First-principles data

ZnSnGePAs [P1], +2% biaxial strain in the (001) plane
functional: r2SCAN
lattice constant a: 4.029 Å
lattice constant b: 4.906 Å
lattice constant c: 6.227 Å
density: 5.324 g/cm³
mean distance to the nearest neighbour: 2.465 Å
shortest distance from Sn to its first shell of neighbours: 2.587 Å